r2SCAN+rVV10 run on orthorhombic antipolar HfO2 (space group No. 61, Pbca) containing barium on 6.25% of its cation sites and charge-balancing oxygen vacancies on 3.12% of its O sites, stress-free, Hf30Ba2O62 SQS supercell, one configuration finished: cell volume normalised by the number of cation sites = 33.57 Å³
r2SCAN+rVV10 run on a C dangling bond (backed by three Si) near the interface of SiO2 on the polar faces of 4H-SiC, 0.8 Å into the 4H-SiC from interface 2, the C face, (000-1), of 4H-SiC against SiO2, total charge 0, reaction: C-F + H2O → C-OH + HF (remark: one path at one site in one model; an end point may not be fully relaxed; not checked against measurements) finished: transition-state energy E_TS referenced to the isolated neutral passivated dangling bond and H2O(g) = 3.35 eV, ΔE of the final state (reference: passivated site alone at q = 0 and free H2O) = -0.46 eV
PBE0-D3(BJ)//ωB97X-D3(BJ) run on gas-phase dissociation Ir(dmae)2 → Ir(dmae) + dmae, dmae: 2-dimethylaminoethoxo (remark: not checked against measurements) finished: ΔE_diss(0 K) = 5.59 eV
rev-vdW-DF2 run on NH on NH-precovered Ru(0001) (precoverage 9.8 nm⁻²), 1.02 nm² surface supercell finished: minimum adsorbate–surface N–Ru distance = 1.98 angstrom, N-H bond length of the adsorbed species = 1.03 angstrom
DD-r2SCAN run on monoclinic hafnium oxide in P21/c, monoclinic, F at the O position, lowest-energy structure taken separately for each charge (remark: not checked against measurements) finished: charge-state transition level (+/0) referenced to the VBM = 6.08 eV, pressure coefficient of the energy separation from the VBM up to the (+1/0) level = 22 meV/GPa, pressure derivative of the (+1/0) level depth below the conduction-band minimum = -14 meV/GPa
r2SCAN with HSE06 band edges run on 3C-silicon carbide in F-43m, cubic, Cr interstitial (remark: a lower state may be missing; such peaks were too low in GaN) finished: peak photon energy emitted if electron capture by the +2 charge state is radiative = 1.07 eV
CCSD(T)//ωB97X-D3(BJ) run on the gas-phase dissociative electron attachment e⁻ + AlCl2(OEt) → AlCl2 + OEt⁻ (remark: not checked against measurements) finished: thermodynamic threshold energy at 0 K = 3.28 eV
optB88-vdW//rev-vdW-DF2 run on Ru(dmbd)(CO)3 adsorbed on Ru/Si-terminated CsCl-type RuSi(110), dmbd: 2,3-dimethylbutadiene (remark: the same calculation in rev-vdW-DF2 missed its lab check) finished: adsorption energy E_ads (negative = bound) = -0.89 eV, reaction energy to form it from solid ruthenium and gaseous CH4, H2O and H2 = 9.97 eV
DD-r2SCAN run on sapphire (alumina), defect pair of the O vacancy and Si at the Al position, lowest-energy structure taken separately for each charge (remark: not checked against measurements) finished: Ω_rel for q = -2 with E_F at the valence-band maximum = 12.4 Å³, V_rel (q = -2, E_F = CBM) = -3.7 Å³
ωB97M-V//ωB97X-D3(BJ) run on gaseous Rh(C4H6), name: (butadiene)rhodium finished: E(cation//cation) − E(cation//neutral) = -0.26 eV
optB88-vdW//rev-vdW-DF2 run on splitting of CH2CCH2* into CH2C* and CH2* on the tetragonal WSi2(112) surface with silicon as the outermost layer (remark: not checked against measurements; the surface itself rearranges) finished: reaction energy at infinite separation of the adsorbed species = -0.08 eV
rev-vdW-DF2//r2SCAN+rVV10 run on amorphous SiO2 with a methylated surface, used as a model of SiOCH, having 2.8 Si-CH3 and 1.4 OH per square nanometer, reaction [C2H3O2]* + Ru(EtCp)(NC4H4) → EtCp* + [C2H3O2]Ru(NC4H4) (Ru(EtCp)(NC4H4) = (ethylcyclopentadienyl)(pyrrolyl)ruthenium) at a full inhibitor layer of acetic acid (bound by AcOH + OH* → C2H3O2* + H2O; 0.7 per nm²), 1.45 nm² surface unit cell (remark: not checked against measurements; a higher saddle may lie on the way; from a constrained structure, not a true saddle; one patch of a glass that a learned potential made; the constraint may raise the top; the slab may have a lower form) finished: apparent barrier (transition state vs. separated reactants) = 3.13 eV, barrier height measured from the adsorbed state = 3.72 eV
rev-vdW-DF2 run on reaction Ir(EtCp)* + O* → Ir(cyclo[C(CHCH3)CHCHCHCH])* + OH* on Ir(111) finished: r(C···H) of the scissile bond in the transition structure = 1.58 angstrom, TS H···O distance (bond formation) = 1.09 angstrom, abs(ν_imag) at the TS, rigid slab = 476 cm^-1, total net Bader charge of the adsorbed species in the TS geometry = -0.30 e, zero-point vibrational energy correction to the forward reaction barrier = -0.16 eV
r2SCAN run on F_O in low-density a-InGaZnO4 (5.53 g/cm³), O site originally coordinated by Ga (1.90 Å), two Zn (2.02 and 2.12 Å) and In (2.11 Å) (remark: a learned potential made the glass; not checked against measurements; one site in one model) finished: O-vacancy filling reaction energy vs. ½F2 (q_empty = 0, q_filled = +1, E_F at CBM, favorable below zero) = -4.62 eV, O-vacancy filling reaction energy vs. ½F2 (q_empty = +2, q_filled = +1, E_F at CBM, favorable below zero) = -4.16 eV
PBEsol ΔSCF on r2SCAN+rVV10 geometries run on clean (010) face of orthorhombic NiSi (Pnma, shortest axis b), C atom (bonded to 3 H and C) of intact adsorbed EtSH, adsorbate coverage of 0.89 per nm² (remark: its lab check passed, but had no case like this; the thin slab distorts; the surface is metastable, as it has a lower form; at best metastable, as a reacted form is lower; the hole is probably overscreened in this small cell) finished: C 1s XPS peak position on a Fermi-referenced binding-energy scale calibrated with one measured line = 285.10 eV
ωB97M-V//ωB97X-D3(BJ) run on gas-phase dissociative ionization e⁻ + InMe(NMe3) → In(NMe3) + CH3⁺ + 2 e⁻ (remark: not checked against measurements) finished: thermodynamic threshold energy at 0 K = 12.09 eV